Simulation summary

- InGaZnO4 in the amorphous state, Ga atom (bonded to 4 O; 2.81 Å from the defect) at interstitial H (charge +1; as a hydroxyl; nearest metals Zn at 2.3 Å, Zn at 2.6 Å, Zn at 2.6 Å, Zn at 2.7 Å and Ga at 2.8 Å): LAK on r2SCAN geometries (remark: such values missed their lab check; a learned potential made the glass) ⁷¹Ga quadrupolar coupling constant C_Q 10.0 MHz